First-principles data

1. Cu2InAlO4 (space group P-3m1): PBE+D3 (remark: doubtful) hole mass (harmonic mean over directions) 1.212 m_e